tetragonal α-cristobalite SiO₂(101) slab covered by 2.4 OSi(CH3)3 and 2.4 OH per nm², etch step (*O)Si(CH3)3 + HF(g) + HF(g) → *OH + HF(g) + SiF(CH3)3(g) (HF breaking the last Si-O back bond, with a second HF as the proton's relay), surface unit cell of 1.63 nm² / r2SCAN+rVV10 / Bader charge on the reacting O atom in the transition state: -1.54 e / Bader charge on the reacting Si atom in the transition state: 3.01 e